Computed values

PBEsol+DMFT gives MoSbBi (space group C2/m) a max. long-lived d moment (PM state) of 0.090 μ_B, a maximum short-time (τ = 0) d-shell moment of 1.765 μ_B and a mass enhancement m*/m of 1.073. PBEsol+DMFT predicts that BaPd₂O₃ (space group Cmmm) has a max. long-lived d moment (PM state) of 0.000 μ_B and a maximum short-time (τ = 0) d-shell moment of 0.791 μ_B. PBEsol+DMFT predicts that VS (space group Fm-3m) (remark: not the ground state) has a max. long-lived d moment (PM state) of 2.950 μ_B and a maximum short-time (τ = 0) d-shell moment of 3.078 μ_B. PBEsol+DMFT gives ZrFeCo4 (space group F-43m) a max. long-lived d moment (PM state) of 2.569 μ_B and a maximum short-time (τ = 0) d-shell moment of 2.773 μ_B. PBEsol+DMFT predicts that L10 NiPt (shear strain of +4.5% between the [001] and [100] directions) has a max. long-lived d moment (PM state) of 0.330 μ_B, a maximum short-time (τ = 0) d-shell moment of 1.065 μ_B and a mass enhancement m*/m of 1.652. PBEsol+DMFT predicts that Rh₃PtCu₄ (space group P2/m) has a max. long-lived d moment (PM state) of 0.204 μ_B, a maximum short-time (τ = 0) d-shell moment of 1.269 μ_B and a mass enhancement m*/m of 1.169. PBEsol+DMFT predicts that Fe₆CoSi (space group P4/mmm) (under biaxial strain of +1.5% in the (110) plane) has a max. long-lived d moment (PM state) of 2.120 μ_B and a maximum short-time (τ = 0) d-shell moment of 2.470 μ_B. PBEsol+DMFT predicts that Fe₃Co₂Al₃ (space group R3m) has a max. long-lived d moment (PM state) of 2.276 μ_B and a maximum short-time (τ = 0) d-shell moment of 2.579 μ_B. PBEsol+DMFT predicts that MoMnCu₆ (space group P-6m2) (remark: not the ground state) has a max. long-lived d moment (PM state) of 3.664 μ_B and a maximum short-time (τ = 0) d-shell moment of 3.775 μ_B. PBEsol+DMFT predicts that MnFePt₂Ni₂ (space group P2) has a max. long-lived d moment (PM state) of 3.438 μ_B and a maximum short-time (τ = 0) d-shell moment of 3.629 μ_B. PBEsol+DMFT gives HfZrTi₂Ni₂Ru₂ (space group P-4m2) a max. long-lived d moment (PM state) of 0.155 μ_B, a maximum short-time (τ = 0) d-shell moment of 1.598 μ_B and a mass enhancement m*/m of 1.221. PBEsol+DMFT predicts that W₂Au₁₀Zn₃Pd (space group Amm2) (under biaxial strain of -1.5% in the (001) plane) has a max. long-lived d moment (PM state) of 0.017 μ_B, a maximum short-time (τ = 0) d-shell moment of 0.660 μ_B and a mass enhancement m*/m of 1.002. PBEsol+DMFT gives Ni₂CoPb (space group F-43m) a max. long-lived d moment (PM state) of 0.665 μ_B, a maximum short-time (τ = 0) d-shell moment of 1.488 μ_B and a mass enhancement m*/m of 2.010. PBEsol+DMFT predicts that MgLa₂CoC (space group P4/mmm) (at 8 GPa) has a max. long-lived d moment (PM state) of 0.168 μ_B, a maximum short-time (τ = 0) d-shell moment of 1.501 μ_B and a mass enhancement m*/m of 1.157. PBEsol+DMFT gives Ru2Co4Ag (space group R3m) a max. long-lived d moment (PM state) of 1.017 μ_B, a maximum short-time (τ = 0) d-shell moment of 1.691 μ_B and a mass enhancement m*/m of 2.121. PBEsol+DMFT predicts that NiCoSi (space group P4/nmm) (in the RuCoSi lattice) has a max. long-lived d moment (PM state) of 0.320 μ_B, a maximum short-time (τ = 0) d-shell moment of 1.399 μ_B and a mass enhancement m*/m of 1.520.